Simulation summary

Na3V(AsO4)(CO3) (P21/m); r2SCAN+U; electrons per atom (filled shells, As 4p): 1.2; band centre from the valence band top (filled shells, As 4p): -7.42 eV; electrons per atom (filled shells, O 2p): 5.0; band centre from the valence band top (filled shells, O 2p): -5.46 eV
Lu2Cu2In (P4/mbm); DFT-r2SCAN; states at the Fermi level per eV per atom of its element (Lu 5d): 1.01; states at the Fermi level per eV per atom of its element (Lu 4f): 0.003; states at the Fermi level per eV per atom of its element (Cu 3d): 0.090; states at the Fermi level per eV per atom of its element (In 5s): 0.019; states at the Fermi level per eV per atom of its element (In 5p): 0.43
Sc2IrAuGa4 (Amm2); DFT-r2SCAN; formation energy: -0.73 eV per atom
C22H18Br2N2O8 (C2/m); r2SCAN+rVV10; mean Bader charge (C): 0.32 e; mean Bader charge (H): 0.30 e; mean Bader charge (O): -1.26 e; mean Bader charge (N): -1.20 e; mean Bader charge (Br): -0.08 e
K2UMoO6 (I4/mmm); DFT-HSE06; calculated least direct gap: 1.28 eV
Fe6NiGe (C2/m); DFT-r2SCAN; elastic constant (C11): 271 GPa; elastic constant (C12): 126 GPa; elastic constant (C13): 97.2 GPa; elastic constant (C22): 244 GPa; elastic constant (C23): 111 GPa; elastic constant (C33): 296 GPa
Ba2CeTiO6 (C2/m); DFT-r2SCAN; electrons per atom (filled shells, Ba 5p): 5.9; band centre from the valence band top (filled shells, Ba 5p): -10.72 eV; electrons per atom (filled shells, Ce 5d): 1.6; band centre from the valence band top (filled shells, Ce 5d): -2.49 eV; electrons per atom (filled shells, Ce 4f): 0.9; band centre from the valence band top (filled shells, Ce 4f): -1.19 eV
UHI2 (R3m); r2SCAN+rVV10; hole mass (in the ab plane): 5.8 m_e
YSnGe2 (P4/mmm); DFT-r2SCAN; unscreened plasma energy of free electrons: 7.60 eV; least unscreened plasma energy over polarisations: 7.18 eV; lowest plasmon: 15.27 eV; plasmonic quality −ε1/ε2 at 633 nm: 0.79; sunlight absorbed by an opaque piece: 23 %; daylight through a 10 nm film: 17 %
MgPt2Zn (I4/mmm); DFT-r2SCAN; resistivity times mean free path along worst axis: 13.2 ×10⁻¹⁶ Ω m²
EuRuB (P4/nmm); r2SCAN+rVV10; reflectance (450 nm): 35 %; reflectance (550 nm): 33 %; reflectance (633 nm): 29 %; reflectance (650 nm): 30 %
C11H7Br2N5O6 (P-1); r2SCAN+rVV10; electron effective mass: 9.00 electron masses
K4NpTa3O12 (Im-3m); DFT-HSE06; calculated band gap: 2.90 eV
HgSnPo (P4/nmm); r2SCAN+rVV10; permittivity at 633 nm (ε1): -6.1; permittivity at 633 nm (ε2): 32
Ag2PoI4 (I4/m); r2SCAN+rVV10; hole mass (in the ab plane): 1.9 m_e; hole mass (along c): 7.6 m_e
YScMg14 (P4/mmm); DFT-r2SCAN; plasma frequency: 4.49 eV; rms Fermi velocity: 5.89 ×10⁵ m/s; resistivity times mean free path: 16.1 ×10⁻¹⁶ Ω m²; lowest plasma frequency: 3.93 eV; highest plasma frequency: 4.75 eV; resistivity times mean free path along best axis: 15.0 ×10⁻¹⁶ Ω m²